Simulation summary

crystal  space group  system  theory  remark  result
tetragonal AgAlSiS₄  I4̄, no. 82  +1% (001) biaxial strain, out-of-plane dimension fixed  DFT (PBEsol)  -  calculated Eg^dir 3.007 eV
tetragonal ordered Zr₂Ge₀.₅Si₀.₅  I422, no. 97  -  r2SCAN meta-GGA  -  density of states within about 0.2 eV of the Fermi energy 0.444 states/eV per atom; orientationally averaged unscreened plasma frequency 3.612 eV; intraband plasma frequency ωp (E ∥ ab) 2.859 eV; unscreened plasma frequency along c 4.774 eV; orientationally averaged ρλ figure of merit 18.56 10⁻¹⁶ Ω m²; product of resistivity and electron mean free path in the ab plane 26.75 10⁻¹⁶ Ω m²
RbNaS  P4/nmm  -  DFT (PBEsol)  -  softest optical mode frequency at q = 0 (negative if unstable) 65.27 cm^-1; mean phonon thermal conductivity κph at a temperature of 300 K 1.507 W/m-K; phonon thermal conductivity perpendicular to the c-axis at 300 K 1.627 W/m-K; phonon thermal conductivity along the c-axis at 300 K 1.268 W/m-K; isotropic average of the lattice thermal conductivity tensor at 300 K in the absence of isotopic disorder 1.511 W/m-K
rhombohedral ZrTi₂N₃  R32, no. 155  -  r2SCAN meta-GGA  -  heat of formation -1.80 eV per atom
WZ InP  -  -0.8% strain applied along the [112̄0] axis  r2SCAN meta-GGA  -  softest optical mode frequency at q = 0 (negative if unstable) 53.53 cm^-1
orthorhombic NiCuAl  Cmcm, no. 63  (010) biaxial strain, ε = +1.2%  r2SCAN meta-GGA  -  density of states within about 0.2 eV of the Fermi energy 0.284 states/eV per atom; strain-induced change in total energy 3.100 meV per atom; mean biaxial stress (tension positive) 3.421 GPa
CsZnInF6  P312  -  SevenNet-l3i5 (machine-learned potential)  -  volume 20.0 Å^3/atom
InGa2B2P5  R3m  at 1.5 GPa  HISS  -  volume 17.2 Å^3/atom
rhombohedral Ba₄N₂ClI  R3̄m, no. 166  -  PET-OMat-S (machine-learned potential)  -  softest optical mode frequency at q = 0 (negative if unstable) 26.69 cm^-1
TaNbMo  Imma  -  r²SCAN+SOC  -  density of states within about 0.2 eV of the Fermi energy 0.449 states/eV per atom
orthorhombic HfSc₃Co₂  Fmm2, no. 42  -  optB88-vdW  -  density of states within about 0.4 eV of the Fermi energy 1.159 states/eV per atom
cubic ordered VGe₀.₂₅Sn₀.₇₅  P4̄3m, no. 215  -  PET-OMat-S (machine-learned potential)  not the ground state; without LO-TO splitting  highest phonon wavenumber at q = 0 (without LO–TO splitting) 259 cm^-1
rhombohedral CuInGe₂O₆  R3, no. 146  -  SevenNet-0 (machine-learned potential)  -  heat of formation -1.28 eV per atom
trigonal RbNaHgF₆  P312, no. 149  -  r²SCAN+SOC  -  volume 19.3 Å^3/atom
orthorhombic VRuPtAu  Pmmm, no. 47  (100) biaxial strain, ε = -3%  r²SCAN+D3(BJ)-ATM  doubtful  density of states within about 0.2 eV of the Fermi energy 0.761 states/eV per atom; mean Fermi speed 3.331 10⁵ m/s; spin polarisation in the vicinity of the Fermi level 74.94 %; largest local spin magnetic moment μ_spin 1.693 μB; strain-induced change in total energy 28.37 meV per atom; mean biaxial stress (tension positive) -11.06 GPa
LiYTe2  P-3m1  -  SCAN+rVV10  -  volume 28.3 Å^3/atom